Computed values

formula & space group & method & result \\
\hline
CaInBr$_{3}$ & #63 & r2SCAN+rVV10 & mean Ca Bader volume 13.6 Å3; mean In Bader volume 30.0 Å3; mean Br Bader volume 38.3 Å3 \\
La$_{10}$Ga$_{3}$Ge$_{3}$ & #189 & r2SCAN & n(Ga 4p) per atom summed over filled states 2.2; barycentre of the filled part of the Ga 4p band referenced to the Fermi energy -1.01 eV; n(Ge 4s) per atom summed over filled states 1.4; barycentre of the filled part of the Ge 4s band referenced to the Fermi energy -7.84 eV; n(Ge 4p) per atom summed over filled states 3.0; barycentre of the filled part of the Ge 4p band referenced to the Fermi energy -1.69 eV \\
Y8RuAu2 & C2/m & r2SCAN & net spin moment μ$_{S}$ from a spin-orbit calculation 0.64 μB per formula unit \\
Ca$_{4}$RhPd$_{3}$ & #123 & r2SCAN & d$_{NN}$(Ca–Pd) 3.00 Å; d$_{NN}$(Ca–Rh) 3.00 Å \\